Calculated properties

crystal  case  theory  remark  result
CoCp(CO)2 adsorbed on fluorinated rutile SnO2(110), with 4.7 terminal F and 4.7 bridging F per nm²  not dissociated, surface concentration 0.78E14 cm-2  RPBE-D3//r²SCAN+rVV10  not checked against measurements; the gap nearly closes, so it's sensitive to the cell and method; depends on the slab's thickness  adsorption energy (negative if bound) -1.49 eV
HCHO on O-precovered Ru(0001) (11.8 O/nm²)  surface cell area 1.02 nm²  rev-vdW-DF2  this method missed its lab check on clean surfaces  adsorption energy E_ads (negative = bound) -0.51 eV; change in E_ads with respect to the pristine surface (positive = less strongly bound) 0.88 eV
AsH₃ on chlorinated rutile TiO₂(110) (2.6 terminal Cl and 2.6 bridging Cl per nm²)  not dissociated, surface concentration 0.87E14 cm-2  ωB97M-V//r²SCAN+rVV10  not checked against measurements; depends on the slab's thickness  adsorption energy (negative if bound) -0.88 eV
phenylamine on clean InAs(110)  not dissociated, surface concentration 0.64E14 cm-2  ωB97M-V//r²SCAN+rVV10  the same calculation in r2SCAN+rVV10 missed its lab check  adsorption energy (negative if bound) -1.34 eV
Co(CO)3(NO) adsorbed on Co/Si-terminated CoSi(100) precovered with 12.8 H per nm²  1.17 nm² cell  rev-vdW-DF2  this method missed its lab check on clean surfaces; the layer rearranges into a higher form than its reference, and a lower one may exist; an adsorbed state may be short-lived; it may split as it lands  adsorption energy E_ads (negative = bound) -0.69 eV
WO₂ on Si-terminated tetragonal WSi₂(112) with 12.1 preadsorbed O atoms per nm²  surface cell area 1.24 nm²  r²SCAN+rVV10//rev-vdW-DF2  the same calculation in rev-vdW-DF2 missed its lab check on clean surfaces; the surface itself rearranges; the layer rearranges into a higher form than its reference, and a lower one may exist; an adsorbed state may be short-lived; may include a further rebuilding of the surface  adsorption energy E_ads (negative = bound) -5.73 eV
SiCl₄ on Si-terminated C54 TiSi₂(111) with 13.2 preadsorbed F atoms per nm²  surface cell area 1.36 nm²  r²SCAN+rVV10//rev-vdW-DF2  the same calculation in rev-vdW-DF2 missed its lab check on clean surfaces; the surface itself rearranges; the layer rearranges into a lower form than its reference; the layer has a lower arrangement that the search missed; the search may have missed a lower arrangement of the layer; may include a further rebuilding of the surface; the layer is metastable  adsorption energy E_ads (negative = bound) -0.37 eV; change in E_ads with respect to the pristine surface (positive = less strongly bound) 0.02 eV
SiMe3(OMe) adsorbed on Si(111), with one H on each top Si atom  not dissociated, surface concentration 0.87E14 cm-2  HSE06-D3//r²SCAN+rVV10  not checked against measurements  adsorption energy (negative if bound) -0.42 eV
OH on a-Si₃N₄ with 4.3 F and 4.3 NH per nm²  not dissociated, surface concentration 0.86E14 cm-2  RPBE-D3//r²SCAN+rVV10  not checked against measurements; one small patch, and a learned potential made the glass; the surface is metastable, as it has a lower form; a bond of the surface opens  adsorption energy (negative if bound) -3.14 eV
WCl₅ on the bare (101̄0) surface of wurtzite ZnO  not dissociated, surface concentration 0.75E14 cm-2  rev-vdW-DF2//r²SCAN+rVV10  not checked against measurements; a bond of the surface opens  adsorption energy (negative if bound) -3.24 eV
adsorbed AlI₃ on the Al-terminated γ-phase TiAl(110) slab with a preadsorbed Cl coverage of 8.8 nm⁻²  surface cell area 1.37 nm²  RPBE//rev-vdW-DF2  the same calculation in rev-vdW-DF2 missed its lab check on clean surfaces; the surface itself rearranges; the layer rearranges into a higher form than its reference, and a lower one may exist; the layer has a lower arrangement that the search missed; the search may have missed a lower arrangement of the layer; may include a further rebuilding of the surface; the layer is metastable  adsorption energy E_ads (negative = bound) -0.10 eV
pyridine adsorbed on bare tetragonal SrTiO3(001), TiO2-ended  not dissociated, surface concentration 0.83E14 cm-2  rev-vdW-DF2//r²SCAN+rVV10  the real surface's reconstruction is left out  adsorption energy (negative if bound) -1.26 eV